{"compound": "m-hafnium oxide", "system": "W_Hf-Si_Hf, net spin 1 μB at charge +1 and 2 μB at charge 0, in a metastable form at charge +1", "method": "HISS", "remark": "the host also self-traps holes; such barriers missed their lab check, and real ones can be far lower", "Marcus activation energy for hole capture by the defect in charge state 0 [eV]": 1.94}
{"compound": "amorphous mixed oxide of indium, gallium and zinc in the atomic proportions 1:1:2", "system": "Ga atom (bonded to 4 O; 2.84 Å from the defect) at interstitial H (charge -1; as a hydroxyl; nearest metals Zn at 2.5 Å, Zn at 2.5 Å, Zn at 2.7 Å, Ga at 2.8 Å and In at 3.1 Å)", "method": "DFT (r2SCAN)", "remark": "not checked against measurements; a learned potential made the glass; it may ionize in a larger cell; metals trap two of the electrons, and in HSE06 such forms are almost never as stable as charge +1; includes a lasting rearrangement of the glass; without the cell's charged background, about 0.2 eV higher per unit of positive charge; with the core hole its sign may differ", "Ga 1s XPS binding energy shift (initial-state approximation) referenced to the mean of all Ga sites in the defect-free film [eV]": 0.29, "initial-state chemical shift of the Ga 1s XPS binding energy from the same atom's defect-free value [eV]": -0.12}
{"compound": "amorphous Ga-Zn oxide (Ga:Zn = 2:1)", "system": "O atom (bonded to 1 Ga and 2 Zn; 3.83 Å from the defect) at an O vacancy with one H 3.4 Å away (charge +1; as H on metal; the missing O was bonded to 2 Ga and 1 Zn; the metals nearest to the vacant site are Ga at 1.7 Å, Ga at 2.0 Å, Zn at 2.1 Å, Ga at 3.3 Å and Zn at 3.4 Å)", "method": "LAK on r²SCAN geometries", "remark": "such values missed their lab check; a learned potential made the glass", "¹⁷O C_Q [MHz]": 5.20}
{"compound": "OOH on the (111) surface of rhodium precovered with 11.9 oxygen atoms per nm²", "system": "1.01 nm² cell", "method": "r²SCAN+rVV10//rev-vdW-DF2", "remark": "the same calculation in rev-vdW-DF2 missed its lab check on clean surfaces; the layer rearranges into a higher form than its reference, and a lower one may exist; an adsorbed state may be short-lived; the slab's lower magnetic state isn't used", "reaction energy of formation from gaseous H2O and gaseous H2 [eV]": 3.92}
{"compound": "silicon-I", "system": "Sn_Si-S_Si, in its lowest form at each charge", "method": "DD-r²SCAN", "ΔV_rel (q = +1, EF = EV) [Å³]": 11.0, "defect relaxation volume in charge state +1 at EF = E_CBM [Å³]": 8.3, "sensitivity of the defect formation energy to biaxial tensile strain in the (001) plane, charge state +1, electron chemical potential at the VBM [meV/%]": -86, "rate of change of the formation energy with uniaxial-stress tensile strain along [110], q = +1, Fermi energy at the valence band edge, lowest value over orientations [meV/%]": -51, "max ∂E_form/∂ε for [110] uniaxial stress, tension positive, maximum taken over orientations, charge state q = +1, εF = VBM [meV/%]": -30}
{"compound": "substitutional indium (In_Hf) near the interface in an amorphous HfO2-on-InGaZnO4 stack, both layers amorphous", "system": "2.1 Å into the amorphous HfO2 from interface 1, at a site bonded to 7 O", "method": "DFT (r2SCAN)", "remark": "one site in one model; involves a charge at which the stack's own anions bond to each other; the same calculation in HSE06 missed its lab check", "disproportionation energy U_eff for 2 D^q → D^(q+1) + D^(q−1), q = 0 [eV]": -0.24}
{"compound": "hexagonal La2O3(0001) hydroxylated to 10.0 OH groups/nm²", "system": "Cl atom (in Cl5Si2; bonded to Si) of the adsorbed product of the step O-H* + Si2Cl6 → O-Si(SiCl3)Cl2* + HCl (SiCl3 = trichlorosilyl), coverage 0.83 per nm²", "method": "HSE06 ΔSCF on r²SCAN+rVV10 geometries", "remark": "its lab check passed, but had no case like this; one of several forms of this termination; the surface is metastable, as it has a lower form; the product may have lower forms; a little less sure, as it converged slowly", "BE(Cl 2p3/2) relative to E_vac of the surface prior to adsorption (single-line experimental calibration) [eV]": 201.87}
{"compound": "tetragonal barium titanate", "system": "Sb_Ti", "method": "hybrid DFT (HSE06)", "remark": "the perfect host is probably unstable at 0 K; a charge may not be stable; the host's gap is unsure; this method missed its lab check", "(+/0) donor level below the conduction band [eV]": 0.19, "(0/-) acceptor level below the conduction band [eV]": 0.05}
{"compound": "amorphous In-Zn oxide (In:Zn = 1:5)", "system": "Zn atom (bonded to 5 O at 1.96 to 2.22 Å), defect-free, quenched sample 3", "method": "DFT (r2SCAN)", "remark": "such values missed their lab check; a learned potential made the glass", "C_Q (e²qQ/h) of ⁶⁷Zn [MHz]": -22.5, "electric-field-gradient (EFG) asymmetry η": 0.86}
{"compound": "amorphous InGaZnO4 of low density (5.24 g/cm³)", "system": "O atom (neighbours Zn at 1.86 Å (which has 3 O), Zn at 1.89 Å (4 O), In at 2.05 Å (5 O)), defect-free, quenched sample 8, 1 eV broadening, energy scale calibrated to ZnO's measured peak", "method": "r²SCAN with a full core hole", "remark": "such values missed their lab check; a learned potential made the glass", "X-ray absorption peak energy Ep (O K edge, 5th of 5 peaks) [eV]": 545.4}
{"compound": "amorphous In-Ga oxide (In:Ga = 2:1)", "system": "Ga atom (neighbours O at 1.82, 1.85 and 1.86 Å; H at 1.57 Å; nearest metal Ga at 3.14 Å; 1.57 Å from the defect) at an O vacancy holding one H (charge -1; as H on metal; the missing O was bonded to 1 In and 2 Ga; nearest metals In at 1.7 Å, Ga at 1.9 Å, Ga at 2.4 Å, In at 3.2 Å and Ga at 3.4 Å)", "method": "HSE06 on r²SCAN geometries", "remark": "such values missed their lab check; a learned potential made the glass; it may ionize in a larger cell; metals trap two of the electrons, and in HSE06 such forms are almost never as stable as charge +1", "⁷¹Ga QCC (C_Q) [MHz]": 8.2, "electric-field-gradient (EFG) asymmetry η": 0.45}
{"compound": "initially bare rutile TiO2(110) surface at HBr coverage of 5.2 nm⁻²", "system": "removal of one surface atom as H2O(g), 1.15 nm² cell", "method": "HSE06//r²SCAN+rVV10", "remark": "not checked against measurements; a rebuilt layer, which a real surface needn't reach; an upper bound; sensitive to the slab's thickness", "energy of removal at the most favourable site found, using surface ligands where any are needed [eV]": 0.79}